Computed values

Within DFT-PBEsol, monoclinic P21/c ZrO2 with 3.12% Sn substitution on the cation sublattice and 3.12% uncompensated vacancies on the O sublattice (fully relaxed, single Zr31SnO62 SQS) (remark: not checked against measurements) is found to have an energy relative to the polar Pca21 phase of -52.6 meV per formula unit. aluminum-doped tetragonal ZrO2 (P42/nmc), 6.25% of cation sites, with O vacancies on 1.56% (compensating) plus 1.56% (uncompensated) of O sites (fully relaxed, single Zr30Al2O62 SQS) was studied in DFT-r2SCAN (remark: the same calculation in r2SCAN+rVV10 missed its lab check), where its energy relative to the polar Pca21 phase equals 11.7 meV per formula unit.